First-principles data

Calculations on the gas-phase dissociative electron attachment e⁻ + GaMe2(NH3) → GaMe(NH3) + CH3⁻ with B2GP-PLYP-D3(BJ)//ωB97X-D3(BJ) (remark: not checked against measurements) yield a 0 K thermochemical threshold energy of 1.67 eV.

With r2SCAN ΔSCF on r2SCAN+rVV10 geometries, we obtain for a surface N atom (bonded to 5 Ti, and to Si of the adsorbate; 0.3 Å above the adsorbate-free surface's top heavy atom) beside the adsorbed product of the step SiMe3(NMe2) → SiMe3* + NMe2* on clean TiN(100) surface (surface coverage 0.86 nm⁻²) (remark: its lab check passed, but had no case like this; the product may have lower forms) a N 1s BE (vs. EF, one-point calibration to experiment) of 397.61 eV, a N 1s CLS relative to the substrate component of 0.39 eV, an initial-state contribution to the N 1s core-level shift relative to the substrate peak of 0.08 eV and a N 1s XPS shift due to final-state effects, measured from the substrate's own peak of 0.31 eV.

With RPBE ΔSCF on r2SCAN+rVV10 geometries, we obtain for a surface Al atom (bonded to 6 Ru and Al, and to O of the adsorbate; 0.1 Å above the adsorbate-free surface's top heavy atom) beside intact adsorbed Ti(OMe)4 on bare RuAl(110) (coverage 1.00 per nm²) (remark: its lab check passed, but had no case like this) an Al 2p3/2 CLS relative to the substrate component of 0.56 eV.

With DFT-r2SCAN, we obtain for an ordered alloy with As on 1 of 32 Si sites in Si (space group Fd-3m) (neutral Si31As cell of symmetry I-43m, in shear on (111) along [11-2], other stresses relaxed) a strain normal to the shear plane at 42% shear strain of -1.7 % and a strain normal to the shear plane at 45.5% shear strain of -2.2 %.

With DFT-PBEsol, we obtain for the band of the rock of CH3 bonded to N (the 2nd highest in wavenumber of 3 such; 3 modes per cell) at the reacting site after the step Ge-H* + Hf(NMe2)4 → Ge-Hf(NMe2)3* + HNMe2 on H-passivated Ge(100)-2×1 surface made up of H–Ge–Ge–H dimers (1.3 nm² supercell) (remark: the product may have lower forms) a mean harmonic wavenumber weighted by IR intensity of 1098 cm-1.

With DFT-r2SCAN, we obtain for Pca2₁ HfO₂ with 3.12% Ca on cation sites, compensated by vacancies on 1.56% of O sites (in-plane lattice fixed to the polar phase's (001) plane at 0% biaxial strain, most stable orientation of this phase, one Hf₃₁CaO₆₃ special quasirandom structure) (remark: not checked against measurements) an energy relative to the polar o-phase (Pca2_1) film of 0.0 meV per formula unit.

Calculations on the gas-phase silylation Pt(CH3)2(cod) + SiH4 → Pt(SiH3)(CH3)(cod) + CH4 (cod: 1,5-cyclooctadiene) with ωB97M-V//ωB97X-D3(BJ) (remark: not checked against measurements) yield a ΔH_rxn at 298 K of -96.6 kJ/mol, a ΔGr at 1 bar and 100 °C of -99.8 kJ/mol, a ΔGr at 1 bar and 200 °C of -100.3 kJ/mol, a ΔGr at 1 bar and 300 °C of -100.7 kJ/mol and a ΔGr at 1 bar and 400 °C of -101.0 kJ/mol.

Calculations on a C atom (bonded to 3 H and N; one of 10 alike) of gaseous pentakis(dimethylamido)tantalum (Ta(NMe2)5) (molecule in isolation) with PBEsol ΔSCF on r2SCAN+rVV10 geometries (remark: its lab check passed, but lacked some of these elements) yield a C 1s binding energy (referenced to the vacuum level, calibrated to one measured line) of 290.62 eV and an EB(C 1s) − EB(C 1s of C bonded to 4 H in gas-phase CH₄) of -0.22 eV.

With DFT-r2SCAN, we obtain for Hf₆PtAl₂ (space group P6̄2m) (r2SCAN-relaxed structure) an a-axis ρ₀λ figure of merit in the constant-mean-free-path approximation of 46.4 ×10⁻¹⁶ Ω m², a ρ₀λ product along c (constant mean free path approximation) of 6.13 ×10⁻¹⁶ Ω m² and a resistivity scaling figure of merit ρλ (constant-λ approximation, from orientation-averaged σ) of 14.5 ×10⁻¹⁶ Ω m².

Calculations on an O atom (bonded to 3 Ga; 2.65 Å from the defect) at interstitial H (charge -1; as H on metal; nearest metals Ga at 1.6 Å, Zn at 2.1 Å, In at 2.7 Å, Zn at 3.2 Å and Ga at 3.3 Å) in amorphous 1:3:6 indium-gallium-zinc oxide with HSE06 on r2SCAN geometries (remark: such values missed their lab check; a learned potential made the glass; usually not the lowest form at this charge; includes a lasting rearrangement of the glass) yield a ¹⁷O C_Q of 5.40 MHz.

With r2SCAN+rVV10, we obtain for monoclinic (P21/c) Hf0.5Zr0.5O2 with Sr on 3.12% of the cation sites and compensating vacancies on 1.56% of the O sites (clamped to the polar phase's (001) plane at +3% biaxial strain, in its own lowest orientation, one quasi-random Zr16Hf15SrO63 cell) an effective coordination number of oxygen of 3.4 and an average bond length of O of 2.140 Å.

With transition-state theory on rev-vdW-DF2//r2SCAN+rVV10 (no better than guessing on published processes), we obtain for the initial uptake of MoO2Cl2 after the inhibitor (dimethylamino)trimethylsilane (100 Pa; a layer with a one-molecule gap in each cell wherever it stays) on Ru(0001), with a full layer of H in fcc hollows versus amorphous HfO2 with 6.7 OH per nm² (at 10 Pa precursor) (remark: this method missed its lab check on sticking probabilities; first steps on ideal surfaces, not a film's selectivity; one patch of a glass that a learned potential made; the limits are for a further step that takes 1 s or no time; this approach missed its lab check on selectivity) a lower limit of log10 of the uptake rate on H-covered Ru over that on HfO2 (250 °C) of -16.4 and a upper limit of log10 of the uptake rate on H-covered Ru over that on HfO2 (250 °C) of -10.7.